Calculated properties

- AlGaSb (43.75% Al)/ZnSeTe (87.5% Te) on GaSb(110): HSE06 with spin–orbit coupling hole barrier from the first layer into the second 0.675 eV, calculated first layer's gap 1.11 eV, calculated second layer's gap 1.75 eV
- GaSb/In0.625Al0.1875Ga0.1875As0.5Sb0.5 on GaSb(001): HSE06 with spin–orbit coupling hole barrier from the first layer into the second 0.300 eV, calculated first layer's gap 0.589 eV